tetragonal ordered HgSn0.5Si0.5P2 (I-4), substitutional As impurity at the P site, sublattice concentration 1/16 / r2SCANh / calculated largest energy gap near the Fermi level 1.219 eV / calculated energy separation between the highest filled and lowest empty states 1.219 eV
Ba2SrCaS4 (P2/m), Se substituting for S (next to 3 Ba, 2 Ca and 1 Sr), 25% Se / HSE06 / calculated largest energy gap near the Fermi level 3.017 eV / calculated energy separation between the highest filled and lowest empty states 3.017 eV
distorted-rutile niobium dioxide (I4_1/a) / DD-RSH-CAM / calculated largest energy gap near the Fermi level 1.583 eV / calculated energy separation between the highest filled and lowest empty states 1.583 eV; vs experiment: band gap = 0.88 eV
trigonal Ca3Fe3O14SbSi2 (P321), neutral Si vacancy, 46-atom simulation cell / r²SCAN (remark: not the ground state; doubtful) / calculated largest energy gap near the Fermi level 0.780 eV / calculated energy separation between the highest filled and lowest empty states 0.780 eV